Q: What does r²SCAN+rVV10 give for cubic Hf3Cd3O in No. 227?
A: The enthalpy of formation is -0.8 eV atom⁻¹.

Task: estimate the r²SCAN+rVV10 result for 1T-CrSe2.
Answer: enthalpy of formation -0.7 eV atom⁻¹

Task: estimate the r²SCAN result for cubic Y16TiRh15 in No. 225.
Answer: enthalpy of formation -0.8 eV atom⁻¹

Q: What does r²SCAN give for rhombohedral MgZr2 in No. 166?
A: The enthalpy of formation is 0.0 eV atom⁻¹.

Task: estimate the r²SCAN+rVV10 result for tetragonal HfGa in No. 123.
Answer: enthalpy of formation -0.5 eV atom⁻¹

Q: What does r²SCAN+rVV10 give for cubic ordered Hg0.25Cd0.75S in No. 215?
A: The enthalpy of formation is -0.6 eV atom⁻¹.

Task: estimate the r²SCAN result for rhombohedral CaGeN2 in No. 166.
Answer: enthalpy of formation -0.5 eV atom⁻¹

Q: What does r²SCAN+rVV10 give for chalcopyrite CuGaTe2 (no spin)?
A: The enthalpy of formation is -0.3 eV atom⁻¹.
When CuGaTe2 (I-42d) is measured, the formation enthalpy is -168.2 kJ/mol, or -0.4358 eV/atom.

Q: What does r²SCAN+rVV10 give for orthorhombic BaCaSi in No. 62?
A: The enthalpy of formation is -0.6 eV atom⁻¹.

Q: What does r²SCANh give for orthorhombic Cu2SiSe2S in No. 36?
A: The enthalpy of formation is -0.5 eV atom⁻¹.

Q: What does r²SCAN give for maricite-type AgMgVO4?
A: The enthalpy of formation is -2.2 eV atom⁻¹.

Q: What does r²SCAN give for NaRu2Ga2C in P4/mmm?
A: The enthalpy of formation is -0.1 eV atom⁻¹.

Task: estimate the r²SCAN result for hexagonal TiNb4S8 in No. 194.
Answer: enthalpy of formation -1.4 eV atom⁻¹

Q: What does r²SCAN give for PrCu4Al8 in I4/mmm?
A: The enthalpy of formation is -0.3 eV atom⁻¹.

Q: What does r²SCAN give for orthorhombic Sr4AuCd3 in No. 25?
A: The enthalpy of formation is -0.4 eV atom⁻¹.

Task: estimate the r²SCAN result for monoclinic Al2Ti7O15 in No. 12.
Answer: enthalpy of formation -3.3 eV atom⁻¹

Task: estimate the r²SCAN result for ScMgCo4B4 in I41/amd (no spin).
Answer: enthalpy of formation -0.4 eV atom⁻¹

Task: estimate the r²SCAN result for orthorhombic LaMnSi2 in No. 63.
Answer: enthalpy of formation -0.7 eV atom⁻¹

Task: estimate the r²SCANh result for orthorhombic Ca23CuSn4O32 in No. 38.
Answer: enthalpy of formation -2.9 eV atom⁻¹

Task: estimate the r²SCAN result for YCuGa3 in I-4m2.
Answer: enthalpy of formation -0.5 eV atom⁻¹

Task: estimate the HSE result for rhombohedral BiFeO3 in No. 161.
Answer: enthalpy of formation -1.4 eV atom⁻¹

Q: What does r²SCAN give for orthorhombic KZnScS3 in No. 63?
A: The enthalpy of formation is -1.7 eV atom⁻¹.

Task: estimate the r²SCAN+U result for monoclinic FeV2O6 in No. 12.
Answer: enthalpy of formation -2.2 eV atom⁻¹
When FeV2O6 (phase not stated) is measured, the formation enthalpy is -1899 kJ/mol (298 K).

Task: estimate the r²SCAN result for rhombohedral Hf14Al28C35Cl in No. 146 (no spin).
Answer: enthalpy of formation -0.5 eV atom⁻¹